DFT results

HSE predicts that a near-interface Ga dangling bond with three N back-bonds at SiO2 on both polar faces of GaN (0.7 Å into the GaN from interface 1, the Ga face, (0001), of GaN against SiO2, total charge 0, reaction: among the atoms of Ga-H + HF, a step that breaks Ga-O and F-H and forms Ga-F and H-H) (remark: one path at one site in one model; the H2 is bound to the site; an end point may not be fully relaxed; the path dips below its end; not checked against measurements) has an energy of the final state relative to the neutral passivated site alone and HF in the gas of -0.60 eV.